{"compound": "Ir2FeTa", "space_group": "P4/mmm", "method": "r2SCAN", "rigidity modulus [GPa]": 142, "elastic modulus [GPa]": 364}
{"compound": "Sc5Co2In4", "space_group": "Pbam", "method": "r2SCAN", "volume per atom [Å³ per atom]": 19.7}
{"compound": "Ga7La8SbO24", "space_group": "P-1", "system": "non-spin-polarized", "method": "HSE06", "formation energy from the elements [eV atom⁻¹]": -2.69}
{"compound": "In3TeS3", "space_group": "I-43m", "method": "r2SCAN", "incompressibility [GPa]": 53}